HSE06 hybrid DFT run on SrMn2F6 in C2/m, #12 finished: optical dielectric constant = 2.06, refraction index = 1.44, linear birefringence = 0.018, reflectance in the transparent region below the gap = 0.032, electronic polarizability volume = 8.90 Å³ per formula unit